{"compound": "amorphous 5:1:3 indium-gallium-zinc oxide", "system": "Zn atom (bonded to 4 O; to 5 O without the defect; 3.71 Å from the defect) at interstitial H (charge -1; as H on metal; nearest metals In at 1.8 Å, Zn at 1.9 Å, In at 2.3 Å, Ga at 2.5 Å and Zn at 3.4 Å)", "method": "r2SCAN meta-GGA", "remark": "not checked against measurements; a learned potential made the glass; usually not the lowest form at this charge; without the cell's charged background, about 0.2 eV higher per unit of positive charge; with the core hole its sign may differ", "initial-state Zn 1s binding-energy shift (relative to its element's mean in the defect-free film) [eV]": -0.10, "initial-state Zn 1s binding-energy shift (relative to the same atom without the defect) [eV]": 0.17}
{"compound": "amorphous InGaZnO4 with a low mass density of 4.75 g cm⁻³", "system": "Zn atom (bonded to 4 O; 3.99 Å from the defect) at an O vacancy (charge +2; the missing O was bonded to 2 In and 1 Ga; nearest metals In at 2.1 Å, In at 2.3 Å, Ga at 2.7 Å, Ga at 3.3 Å and Ga at 3.9 Å)", "method": "r2SCAN meta-GGA", "remark": "not checked against measurements; a learned potential made the glass; without the cell's charged background, about 0.2 eV higher per unit of positive charge; with the core hole its sign may differ", "initial-state Zn 1s binding-energy shift (relative to its element's mean in the defect-free film) [eV]": -0.16, "initial-state Zn 1s binding-energy shift (relative to the same atom without the defect) [eV]": -0.05}
{"compound": "amorphous In-Zn mixed oxide with a molar In-to-Zn ratio of 1:3", "system": "Zn atom (bonded to 5 O; 3.33 Å from the defect) at interstitial H (charge -1; as a hydroxyl; nearest metals Zn at 2.3 Å, Zn at 2.4 Å, Zn at 2.5 Å, Zn at 2.7 Å and Zn at 2.9 Å)", "method": "r2SCAN meta-GGA", "remark": "not checked against measurements; a learned potential made the glass; it may ionize in a larger cell; metals trap two of the electrons, and in HSE06 such forms are almost never as stable as charge +1; includes a lasting rearrangement of the glass; without the cell's charged background, about 0.2 eV higher per unit of positive charge; with the core hole its sign may differ", "initial-state Zn 1s binding-energy shift (relative to its element's mean in the defect-free film) [eV]": -0.21, "initial-state Zn 1s binding-energy shift (relative to the same atom without the defect) [eV]": 0.24}
{"compound": "amorphous 1:1:4 indium-gallium-zinc oxide", "system": "Zn atom (bonded to 4 O; 3.89 Å from the defect) at an O vacancy (charge +2; the missing O was bonded to 1 In and 3 Zn; nearest metals Zn at 2.0 Å, Zn at 2.3 Å, In at 2.4 Å, Zn at 2.6 Å and Zn at 3.3 Å)", "method": "r2SCAN meta-GGA", "remark": "not checked against measurements; a learned potential made the glass; without the cell's charged background, about 0.2 eV higher per unit of positive charge; with the core hole its sign may differ", "initial-state Zn 1s binding-energy shift (relative to its element's mean in the defect-free film) [eV]": 0.20, "initial-state Zn 1s binding-energy shift (relative to the same atom without the defect) [eV]": 0.17}
{"compound": "amorphous 1:1:2 indium-gallium-zinc oxide", "system": "Zn atom (bonded to 4 O; 3.39 Å from the defect) at interstitial H (charge -1; as H on metal; nearest metals Zn at 1.7 Å, In at 2.1 Å, Zn at 2.3 Å, Ga at 2.6 Å and In at 3.2 Å)", "method": "r2SCAN meta-GGA", "remark": "not checked against measurements; a learned potential made the glass; usually not the lowest form at this charge; without the cell's charged background, about 0.2 eV higher per unit of positive charge; with the core hole its sign may differ", "initial-state Zn 1s binding-energy shift (relative to its element's mean in the defect-free film) [eV]": -0.17, "initial-state Zn 1s binding-energy shift (relative to the same atom without the defect) [eV]": -0.03}
{"compound": "amorphous Ga-Zn mixed oxide with a molar Ga-to-Zn ratio of 1:5", "system": "Zn atom (bonded to 4 O; 3.45 Å from the defect) at an O vacancy holding two H (charge 0; as two H on metals; the missing O was bonded to 4 Zn; nearest metals Zn at 1.7 Å, Zn at 1.8 Å, Zn at 2.8 Å, Zn at 2.9 Å and Zn at 3.7 Å)", "method": "r2SCAN meta-GGA", "remark": "not checked against measurements; a learned potential made the glass; with the core hole its sign may differ", "initial-state Zn 1s binding-energy shift (relative to its element's mean in the defect-free film) [eV]": -0.75, "initial-state Zn 1s binding-energy shift (relative to the same atom without the defect) [eV]": -0.40}
{"compound": "amorphous 1:3:6 indium-gallium-zinc oxide", "system": "Zn atom (bonded to 3 O and 1 H; to 4 O without the defect; 1.94 Å from the defect) at an O vacancy holding one H (charge +1; as H on metal; the missing O was bonded to 2 Ga and 2 Zn; nearest metals Ga at 1.9 Å, Zn at 2.1 Å, Zn at 2.5 Å, Ga at 3.0 Å and Zn at 3.1 Å)", "method": "r2SCAN meta-GGA", "remark": "not checked against measurements; a learned potential made the glass; without the cell's charged background, about 0.2 eV higher per unit of positive charge; with the core hole its sign may differ", "initial-state Zn 1s binding-energy shift (relative to its element's mean in the defect-free film) [eV]": 0.17, "initial-state Zn 1s binding-energy shift (relative to the same atom without the defect) [eV]": 0.49}
{"compound": "amorphous In-Zn mixed oxide with a molar In-to-Zn ratio of 1:5", "system": "Zn atom (bonded to 4 O; 3.53 Å from the defect) at interstitial H (charge +1; as a hydroxyl; nearest metals Zn at 2.4 Å, In at 2.8 Å, Zn at 2.8 Å, Zn at 2.8 Å and In at 2.9 Å)", "method": "r2SCAN meta-GGA", "remark": "not checked against measurements; a learned potential made the glass; includes a lasting rearrangement of the glass; without the cell's charged background, about 0.2 eV higher per unit of positive charge; with the core hole its sign may differ", "initial-state Zn 1s binding-energy shift (relative to its element's mean in the defect-free film) [eV]": 0.28, "initial-state Zn 1s binding-energy shift (relative to the same atom without the defect) [eV]": -0.01}